Calculated properties

Co3NiCu2 (C2/m) by EAM (force field) → lowest optical phonon at the zone centre (negative if imaginary) 127.9 cm⁻¹
InGa3Se4 (P21/m) by PBE+D3(BJ) → lowest optical phonon at the zone centre (negative if imaginary) 17.71 cm⁻¹
LaNbN2Cl2 (R3m) by PET-OMat-S+D3(BJ) (machine-learned potential) → lowest optical phonon at the zone centre (negative if imaginary) 104.1 cm⁻¹
Pt2GeSi (P21/m) by MACE-MPA-0 (machine-learned potential) → lowest optical phonon at the zone centre (negative if imaginary) 29.88 cm⁻¹
RuNiSi2 (Pmn21) by PET-OMat-S (machine-learned potential) → lowest optical phonon at the zone centre (negative if imaginary) 124.0 cm⁻¹
GaAlAsSb (Cm) by DFT-PBE → lowest optical phonon at the zone centre (negative if imaginary) 43.41 cm⁻¹
TaNbC2 (C2/m) by PET-MAD-S 1.6 (machine-learned potential) → lowest optical phonon at the zone centre (negative if imaginary) 61.90 cm⁻¹
FePd (R-3m) by PET-OMat-S (machine-learned potential) → lowest optical phonon at the zone centre (negative if imaginary) 109.3 cm⁻¹
Sn3ZnO4 (Pmm2) by MACE-MPA-0+D3(BJ) (machine-learned potential) → lowest optical phonon at the zone centre (negative if imaginary) 61.92 cm⁻¹
TiVCo2Si2 (P21/m) by PET-OMat-S (machine-learned potential) → lowest optical phonon at the zone centre (negative if imaginary) 134.8 cm⁻¹
InBPSb (P3m1) by PET-OMat-S+D3(BJ) (machine-learned potential) → lowest optical phonon at the zone centre (negative if imaginary) 63.51 cm⁻¹
PtNiGeSi (P4mm) by DFT-PBE → lowest optical phonon at the zone centre (negative if imaginary) 78.46 cm⁻¹
Ti3Co2NiSi3 (Amm2) by PET-OMat-S (machine-learned potential) → lowest optical phonon at the zone centre (negative if imaginary) 99.86 cm⁻¹
MgZnSe2 (R3m) by DFT-PBEsol → lowest optical phonon at the zone centre (negative if imaginary) 50.70 cm⁻¹
PdNiGeSi (Pmc21) by PET-OMat-S (machine-learned potential) → lowest optical phonon at the zone centre (negative if imaginary) 112.0 cm⁻¹
Ca2Y2CAs2 (P-6m2) by PET-OMat-S (machine-learned potential) → lowest optical phonon at the zone centre (negative if imaginary) 74.57 cm⁻¹
LuYOsAg (F-43m) by PET-MAD-S 1.6 (machine-learned potential) → lowest optical phonon at the zone centre (negative if imaginary) 92.96 cm⁻¹
NbVO5 (Pmn21) by SevenNet-l3i5 (machine-learned potential) → lowest optical phonon at the zone centre (negative if imaginary) 19.63 cm⁻¹
Zn5S3SeTe (Imm2) by DFT-PBEsol → lowest optical phonon at the zone centre (negative if imaginary) 42.71 cm⁻¹
HfZrN (Cmmm) by SevenNet-0 (machine-learned potential) → lowest optical phonon at the zone centre (negative if imaginary) -38.05 cm⁻¹
AuInTe2 (R3m) by DFT-PBE → lowest optical phonon at the zone centre (negative if imaginary) 25.17 cm⁻¹
FeCoPd (I4mm) by PET-OMat-S (machine-learned potential) (remark: doubtful: it relaxed to a cell whose proportions differ from the given one's by over 8%) → lowest optical phonon at the zone centre (negative if imaginary) 141.2 cm⁻¹
In3GaAlAs5 (R3m) by MACE-MPA-0 (machine-learned potential) → lowest optical phonon at the zone centre (negative if imaginary) 31.91 cm⁻¹
TiTaW2 (Cmm2) by PET-OMAD-S (machine-learned potential) → lowest optical phonon at the zone centre (negative if imaginary) 55.30 cm⁻¹